First-principles data

| Compound | Space group | Functional | Remark | Result |
|---|---|---|---|---|
| HfTiO4 | P2/c | HSE06 hybrid DFT | - | calculated least direct gap 5.09 eV |
| TmLuCl6 | R-3 | HSE06 hybrid DFT | 4f levels left out | calculated band gap 6.21 eV |
| (01-1) Al6F19 surface | P1 | r2SCAN meta-GGA | perhaps lowered by a distortion | surface energy 0.92 J/m2 |
| Cs2Na2SnSi11As10P2 | Pm | G₀W₀@r2SCAN (with r2SCAN's spin-orbit coupling added) | - | calculated least direct gap by G0W0 with spin-orbit coupling 2.22 eV; calculated excess of the least direct gap over the band gap by G0W0 with spin-orbit coupling 0.03 eV |
| W3S14 | P3 | HSE06+D3 | - | calculated band gap 2.58 eV |
| (110) PbLaS surface | P4/nmm | r2SCAN+rVV10 | - | work function 3.27 eV |
| (001) La8PdTa7O31F surface | P1 | r2SCAN meta-GGA | - | surface energy 1.06 J/m2 |
| Li2Ta7C6N2 | C2/m | r2SCAN meta-GGA | - | net magnetic moment 0.00 μB/atom |